Simulation summary

compound & symmetry & system & expt. & functional & remark & result \\
\hline
cubic CoAl & Pm-3m, cubic & constrained to the RuAl lattice & unstrained CoAl (CsCl type, Pm-3m): bulk modulus = 162 GPa & GGA-PBEsol & - & K_0 92 GPa \\
hexagonal AlN & P-6m2, hexagonal & initially WC-type & AlN (hexagonal, P63mc): formation enthalpy = -318 kJ/mol (298.15 K) & GGA-PBE & doubtful: it includes the strain energy of another functional's geometry & formation energy from the elements -0.55 eV per atom \\